We ran r2SCAN on Cs2KInI6 (space group No. 225) ((001) in-plane biaxial strain of +1.2%) (remark: doubtful) and found that its direction-averaged hole mass mh (harmonic mean) is 1.258 m_e.
When cubic perovskite AlBiO3 is calculated with PBEsol+D3 (remark: doubtful), the direction-averaged hole mass mh (harmonic mean) is 1.270 m_e.
When Sn4SSeTe2 (space group No. 6) is calculated with PBE, the direction-averaged hole mass mh (harmonic mean) is 0.290 m_e.
We ran GFN1-xTB (tight binding) on a 2D sheet of W2S3Se (biaxially strained in plane by +2%) and found that its direction-averaged hole mass mh (harmonic mean) is 1.026 m_e, its strain-induced change in total energy is 9.732 meV per atom and its mean in-plane stress (σxx + σyy)/2 (negative in compression) is 2.500 N/m.
When AlGaSb2 (space group No. 115) is calculated with LDA, the direction-averaged hole mass mh (harmonic mean) is 0.104 m_e.
We ran LDA on SrPbZr2O6 (space group No. 25) ((010) in-plane biaxial strain of -0.8%) (remark: doubtful) and found that its direction-averaged hole mass mh (harmonic mean) is 1.732 m_e.
We ran PBEsol on Hf2TiSiO8 (space group No. 119) and found that its direction-averaged hole mass mh (harmonic mean) is 5.117 m_e.
When MgF2 (space group No. 205) (at 5 gigapascals) is calculated with PBEsol (remark: doubtful), the direction-averaged hole mass mh (harmonic mean) is 2.863 m_e.
When a sheet of SnI2 (on the lattice of GeI2) is calculated with PBE, the direction-averaged hole mass mh (harmonic mean) is 0.884 m_e.
When SbScSe2Te (space group No. 160) is calculated with r2SCAN+D3(BJ)-ATM, the direction-averaged hole mass mh (harmonic mean) is 0.449 m_e.
When Cu2InAlO4 (space group No. 164) is calculated with PBE (remark: doubtful), the direction-averaged hole mass mh (harmonic mean) is 3.477 m_e.
When BiInSe2Te (space group No. 160) is calculated with PBE+D3(BJ), the direction-averaged hole mass mh (harmonic mean) is 0.313 m_e.
When Li2TaNbO6 (space group No. 5) ((001) in-plane biaxial strain of -1.5%) is calculated with PBE (remark: doubtful), the direction-averaged hole mass mh (harmonic mean) is 1.496 m_e.
We ran PBE on W4Se3Te5 (space group P3m1) (+1.6% biaxial strain in the (0001) plane) and found that its direction-averaged hole mass mh (harmonic mean) is 1.135 m_e.
When BaZnCO3F2 (space group No. 176) (+3% biaxial strain in (10-10), no Poisson relaxation) is calculated with PBEsol, the direction-averaged hole mass mh (harmonic mean) is 4.817 m_e, the strain-induced change in total energy is 7.903 meV per atom and the mean in-plane normal stress in the tension-positive convention is 3.605 GPa.
When ZrPtS4 (space group No. 10) is calculated with PBE+D3(BJ), the direction-averaged hole mass mh (harmonic mean) is 0.527 m_e.